DFT results

compound, symmetry, system, theory, remark, result
Li3Cr2MoO6, C2/m, -, DFT-r2SCAN, doubtful, total magnetic moment per atom 0.25 Bohr magnetons per atom
Li2CaThTe4, P2/m, -, DFT-r2SCAN, -, E_form -1.46 eV per atom
Pb3SeTe2, P-3m1, -, DFT-HSE06, -, theoretical lowest direct bandgap 1.056 eV
CaPdAl6, P4/mmm, -0.8% biaxial strain in the (001) plane, SG4, -, density of states within about 0.2 eV of the Fermi energy 0.297 states/eV per atom; total energy per atom referenced to zero strain 0.807 meV atom⁻¹; mean in-plane stress σ_∥ (positive = tensile) -0.852 GPa